First-principles data

Q: What does r2SCAN give for F on O's site in a stack of amorphous HfO2 between TiN(111) electrodes with 5.2 more O per nm² (1.9 Å from the electrode's outer plane at interface 1, at a site bonded to 1 Hf + 3 Ti, 8.6×10¹³ per cm²) (remark: one site in one model; the defect moves or rebonds away from this site; includes a wider rearrangement of the stack; another form of the defect shifts it differently; only its sign was checked against measurements)?
A: The ΔΦ<sub>e</sub>, positive for increasing effective work function is 0.45 eV.